Q: What does r2SCAN give for an O vacancy with added NH near the a-Al₂O₃/a-InGaZnO₄ interface (6.4 Å into the amorphous InGaZnO4 from interface 1) (remark: one site in one model; a metastable level in HSE06; the glass itself may hold the carrier; the passivant doesn't stay bonded at the defect; includes a wider rearrangement of the stack; an unsure charge correction; its depth differs with its charge; the same calculation in HSE06 missed its lab check)?
A: The defect level (+5/+4) above EV of a-InGaZnO₄ is 0.23 eV and the defect level (+3/+2) above EV of a-InGaZnO₄ is 1.43 eV.

Task: estimate the HISS result for N substituting for O near the a-SiO₂/a-InGaZnO₄ interface (6.5 Å into the amorphous InGaZnO4 from interface 1, at a site bonded to 1 Ga + 1 In + 1 Zn) (remark: one site in one model; the glass itself may hold the carrier; includes a wider rearrangement of the stack; not converged with the cell's size; an unsure charge correction; the same calculation in HSE06 missed its lab check).
Answer: defect level (+4/-1) above EV of a-InGaZnO₄ 2.85 eV